Within HISS, a neutral vacant As site in Hf$_{2}$AsP (P6$_{3}$/mmc, no. 194) (32-atom host supercell) is found to have a density of states within about 0.4 eV of the Fermi level of 0.263 states/eV per atom.
Within HSE12s, La6Ge2AsTe3 (P-1) is found to have a density of states within about 0.4 eV of the Fermi level of 0.222 states/eV per atom.
Within rVV10, a neutral vacant Sb site in NiInSb (F-43m, no. 216) (24-atom host supercell) is found to have a density of states within about 0.4 eV of the Fermi level of 0.426 states/eV per atom.
Within PBEsol+SOC, substitutional Li in iron (Fe) (Fm-3m, no. 225) (1-in-27 replacement) (remark: doubtful) is found to have a density of states within about 0.4 eV of the Fermi level of 1.409 states/eV per atom, a largest spin moment on one atom of 1.247 μB and a largest orbital moment on one atom, in size of 0.035 μB.
Within r2SCAN, a neutral Zn antisite on the La site in Zn$_{2}$Cu$_{2}$La (I4/mmm, no. 139) (25-atom host supercell) is found to have a density of states within about 0.4 eV of the Fermi level of 0.538 states/eV per atom.
A Ge substitutional on Al in L21 AlRu$_{2}$Nb (1-in-8 replacement) was studied in r2SCAN, where its density of states within about 0.4 eV of the Fermi level equals 0.309 states/eV per atom.
Al$_{7}$Rh$_{8}$Sb (Cmmm, no. 65) (middle impurity pair) was studied in HSEsol, where its density of states within about 0.4 eV of the Fermi level equals 0.216 states/eV per atom.
A neutral Ag antisite on the Pt site (6-fold site) in Ag$_{6}$Pt$_{7}$ (R-3m, no. 166) (52-atom host supercell) was studied in PBEsol, where its density of states within about 0.4 eV of the Fermi level equals 0.524 states/eV per atom.
Within r2SCAN, a neutral Ir vacancy (site 3 of 3) in Sr2Ir4InSb3 (P-4m2) (40-atom cell) is found to have a density of states within about 0.4 eV of the Fermi level of 0.531 states/eV per atom.
A Nb substitutional on Sc in Ru$_{4}$Zr$_{3}$Sc (R-3m, no. 166) (1-in-4 replacement) was studied in r2SCAN, where its density of states within about 0.4 eV of the Fermi level equals 0.273 states/eV per atom.
Al$_{3}$IrNb$_{2}$ (P6$_{3}$/mmc, no. 194) was studied in HSE06, where its density of states within about 0.4 eV of the Fermi level equals 0.407 states/eV per atom.
Within HSE06, Mn substituting for Ni (site 3 of 4) in Ca3Ni8In (R3m) (12.5% Mn) is found to have a density of states within about 0.4 eV of the Fermi level of 0.307 states/eV per atom, a spin polarisation near the Fermi level of 8.42 %, a net spin moment of the cell of 7.277 μB and a largest spin moment on one atom of 4.007 μB.
Ga$_{2}$PtMgSr (C2, no. 5) was studied in HSE06, where its density of states within about 0.4 eV of the Fermi level equals 0.419 states/eV per atom.
Within PBEsol, Au$_{2}$InSb (Pmmn, no. 59) is found to have a density of states within about 0.4 eV of the Fermi level of 0.349 states/eV per atom.
Within HSE06, Sn substituting for Co (site 2 of 2) in C14 TaCo2 (P63/mmc) (1 in 24) is found to have a density of states within about 0.4 eV of the Fermi level of 0.436 states/eV per atom, a spin polarisation near the Fermi level of 25.10 %, a net spin moment of the cell of 49.17 μB and a largest spin moment on one atom of 2.201 μB.
Within optB88-vdW, a Pb substitutional on Sb in CuSc$_{4}$C$_{2}$Sb (P-6m2, no. 187) (1-in-4 replacement) (remark: doubtful: the cells may differ in a second way, such as a distortion that only some of them made, so their differences needn't come from the stated change) is found to have a density of states within about 0.4 eV of the Fermi level of 0.505 states/eV per atom.